Simulation summary

According to optB88-vdW, Hf2SbAsBi2 (space group P4mm) has a mixing enthalpy with respect to P4/nmm HfAsBi and P4/nmm HfSbBi of 29.74 meV per atom.